PrPd4Sb2(2 1 0) slab (P42/mnm) by r2SCAN => electron work function 3.8 eV
Ga$_{4}$Se (I4/m) by r2SCAN+rVV10 => E$_{form}$ 0.1 eV/atom